Calculated properties

Compound; Symmetry; Case; Functional; Remark; Result
CoIrZrMg; No. 216; (110) in-plane biaxial strain of +3%; DFT (LDA); -; calculated band gap Eg 0.00 eV
CoMgGe; No. 129; (001) in-plane biaxial strain of +1.5%, no out-of-plane cell relaxation; PET-OMAD-S (machine-learned potential); without LO-TO splitting; highest Γ-point phonon frequency 280 cm-1
ZnCd2SnO4; No. 74; -; r²SCAN+rVV10; -; V/N 13.2 Å³ per atom
SnSi2; No. 156; (0001) in-plane biaxial strain of +3.6%, no out-of-plane cell relaxation; hybrid DFT (HSE06); -; calculated lowest direct bandgap 0.384 eV
Cd2SrP2; No. 164; -; DFT (PBEsol); -; V/N 23.2 Å³ per atom
hexagonal Sb2Te; P-3m1; +1.5% biaxial strain in the (10-10) plane; LDA+SOC; -; DOS within ~0.2 eV of EF 0.082 states/eV per atom
Zr2CO; No. 166; -; DFT (PBEsol); -; ΔEf -1.90 eV/atom
hexagonal perovskite Ta4Ba5O15; -; -0.8% strain applied along the [1-100] axis; PET-OMat-S (machine-learned potential); -; "energy relative to the unstrained structure 0.516 meV per atom; uniaxial stress σ (positive in tension) -1.421 GPa"